Simulation summary

* CdInIBr4 (space group C2/m, no. 12): r2SCAN+rVV10 energy above hull 127 meV/atom, cohesive energy 2.45 eV/atom, density 4.05 g/cm³, formation energy with spin-orbit coupling -0.821 eV/atom